{"formula": "Ta3NbSe2", "sg": "P4mm", "xc": "r2SCAN+rVV10", "energy per unit area required to peel a layer from the bulk [meV Å⁻²]": 34.7, "E_exfol/atom [meV atom⁻¹]": 66, "monolayer DOS at EF [per eV per atom]": 0.68, "vacuum level shift ΔE_vac across the layer [eV]": 0.11, "monolayer thickness t (top to bottom atomic plane) [Å]": 7.20}
{"formula": "monoclinic Pt2CrSe6", "sg": "No. 12", "xc": "r2SCAN+rVV10", "energy per unit area required to peel a layer from the bulk [meV Å⁻²]": 23.7, "E_exfol/atom [meV atom⁻¹]": 91, "exfoliation energy for a more favorable stacking order [meV Å⁻²]": 29.6, "monolayer DOS at EF [per eV per atom]": 0.47, "monolayer work function [eV]": 5.75}
{"formula": "monoclinic AgTa4S8", "sg": "No. 6", "xc": "r2SCAN+rVV10", "energy per unit area required to peel a layer from the bulk [meV Å⁻²]": 25.2, "E_exfol/atom [meV atom⁻¹]": 37, "monolayer DOS at EF [per eV per atom]": 0.37, "vacuum level shift ΔE_vac across the layer [eV]": 0.07, "monolayer thickness t (top to bottom atomic plane) [Å]": 10.30}
{"formula": "AgPH2Se2", "sg": "C2/m", "xc": "r2SCAN+rVV10", "energy per unit area required to peel a layer from the bulk [meV Å⁻²]": 19.2, "E_exfol/atom [meV atom⁻¹]": 60, "depth of the monolayer valence band maximum below the vacuum level [eV]": 4.90, "electron affinity of an isolated layer [eV]": 2.58}
{"formula": "trigonal TiTe2", "sg": "No. 164", "xc": "r2SCAN+rVV10", "energy per unit area required to peel a layer from the bulk [meV Å⁻²]": 22.2, "E_exfol/atom [meV atom⁻¹]": 92, "monolayer DOS at EF [per eV per atom]": 0.44, "monolayer work function [eV]": 4.95, "monolayer thickness t (top to bottom atomic plane) [Å]": 3.43}
{"formula": "CaMgAsCl", "sg": "R-3m", "xc": "r2SCAN+rVV10", "energy per unit area required to peel a layer from the bulk [meV Å⁻²]": 14.5, "E_exfol/atom [meV atom⁻¹]": 29, "depth of the monolayer valence band maximum below the vacuum level [eV]": 5.48, "electron affinity of an isolated layer [eV]": 3.09}
{"formula": "RbPaOBr4", "sg": "C2/m", "xc": "r2SCAN+rVV10", "energy per unit area required to peel a layer from the bulk [meV Å⁻²]": 12.3, "E_exfol/atom [meV atom⁻¹]": 60, "depth of the monolayer valence band maximum below the vacuum level [eV]": 7.76, "electron affinity of an isolated layer [eV]": 5.14}
{"formula": "monoclinic NiIrSe4", "sg": "No. 10", "xc": "r2SCAN+rVV10", "energy per unit area required to peel a layer from the bulk [meV Å⁻²]": 40.8, "E_exfol/atom [meV atom⁻¹]": 155, "monolayer DOS at EF [per eV per atom]": 0.45, "monolayer work function [eV]": 5.44, "monolayer thickness t (top to bottom atomic plane) [Å]": 2.72}